DFT results

r2SCAN gives GeO2Y3 (Immm) an average Y Bader charge of 1.75 e, an average Ge Bader charge of -2.14 e and an average O Bader charge of -1.55 e.
r²SCAN+rVV10 predicts that As2Ba5OS (Cmc21) has an average Ba Bader charge of 1.34 e, an average As Bader charge of -1.89 e, an average O Bader charge of -1.45 e and an average S Bader charge of -1.45 e.
r²SCAN+rVV10 predicts that C20H26N4O6S2 (P-1) has an average C Bader charge of 0.21 e, an average H Bader charge of 0.16 e, an average O Bader charge of -1.27 e, an average N Bader charge of -0.82 e and an average S Bader charge of 1.28 e.
r2SCAN gives Cu4RuZn5 (Pmmm) an average Ru Bader charge of -0.38 e, an average Cu Bader charge of -0.15 e and an average Zn Bader charge of 0.20 e.
r2SCAN gives AuGeNd (P63mc) an average Nd Bader charge of 1.67 e, an average Au Bader charge of -1.13 e and an average Ge Bader charge of -0.54 e.
r2SCAN predicts that sodium ditungstate (Na2W2O7) (Cmce) has an average Na Bader charge of 0.90 e, an average W Bader charge of 3.00 e and an average O Bader charge of -1.12 e.
r2SCAN predicts that Cu4NiPt7 (P-3m1) has an average Ni Bader charge of 0.44 e, an average Pt Bader charge of -0.26 e and an average Cu Bader charge of 0.35 e.
r²SCAN+rVV10 predicts that Cl5K2Sc (Pnma) has an average K Bader charge of 0.88 e, an average Sc Bader charge of 2.00 e and an average Cl Bader charge of -0.75 e.
r2SCAN gives HfMnNi6 (P4/mmm) an average Hf Bader charge of 1.59 e, an average Mn Bader charge of 0.69 e and an average Ni Bader charge of -0.38 e.
r2SCAN gives GdLa2Mg3PtRh2 (Amm2) an average La Bader charge of 1.26 e, an average Gd Bader charge of 1.40 e, an average Mg Bader charge of 1.38 e, an average Rh Bader charge of -2.34 e and an average Pt Bader charge of -3.36 e.
r²SCAN+rVV10 predicts that Cl5LaZn (C2/c) has an average La Bader charge of 2.15 e, an average Zn Bader charge of 1.20 e and an average Cl Bader charge of -0.67 e.
r2SCAN predicts that Au2La3O (C2/c) has an average La Bader charge of 1.55 e, an average Au Bader charge of -1.63 e and an average O Bader charge of -1.39 e.
r²SCAN+U+rVV10 gives Cl2F2Fe (Cmmm) an average Fe Bader charge of 1.98 e, an average Cl Bader charge of -0.27 e and an average F Bader charge of -0.72 e.
r2SCAN gives ClFOPb2 (Cmme) an average Pb Bader charge of 1.40 e, an average O Bader charge of -1.24 e, an average Cl Bader charge of -0.77 e and an average F Bader charge of -0.80 e.
r2SCAN gives calcium oxalate (CaC2O4) (C2/m) an average Ca Bader charge of 1.67 e, an average C Bader charge of 1.76 e and an average O Bader charge of -1.30 e.
r²SCAN+rVV10 predicts that C15H19ClO3 (P-1) has an average C Bader charge of 0.20 e, an average H Bader charge of 0.04 e, an average O Bader charge of -1.19 e and an average Cl Bader charge of -0.23 e.
r²SCAN+U gives CuF4Ni (Pc) an average Cu Bader charge of 1.46 e, an average Ni Bader charge of 1.51 e and an average F Bader charge of -0.74 e.
r2SCAN predicts that AuBaGa2Pd (P4/nmm) has an average Ba Bader charge of 1.28 e, an average Pd Bader charge of -0.94 e, an average Au Bader charge of -0.82 e and an average Ga Bader charge of 0.24 e.
r2SCAN gives Ir9NiV2 (P4/mmm) an average V Bader charge of 1.41 e, an average Ni Bader charge of 0.38 e and an average Ir Bader charge of -0.36 e.
r2SCAN predicts that InPd3Sr2 (R-3m) has an average Sr Bader charge of 1.30 e, an average Pd Bader charge of -0.85 e and an average In Bader charge of -0.04 e.
r²SCAN+rVV10 predicts that C12H14N2O7S (P-1) has an average C Bader charge of 0.30 e, an average H Bader charge of 0.35 e, an average O Bader charge of -1.31 e, an average N Bader charge of -1.33 e and an average S Bader charge of 3.37 e.
r²SCAN+rVV10 gives Ti2TaS6 (P-31m) an average Ti Bader charge of 1.80 e, an average Ta Bader charge of 2.13 e and an average S Bader charge of -0.96 e.
r²SCAN+U gives CoO8P2Sr (R-3) an average Sr Bader charge of 1.73 e, an average Co Bader charge of 1.82 e, an average P Bader charge of 3.86 e and an average O Bader charge of -1.41 e.
r2SCAN gives AlTm (Pbcm) an average Tm Bader charge of 1.21 e and an average Al Bader charge of -1.21 e.